First-principles data

orthorhombic C3 Si2 W1 [Imm2] | HLE17 | DOS within ~0.2 eV of E_F: 0.358 states/eV per atom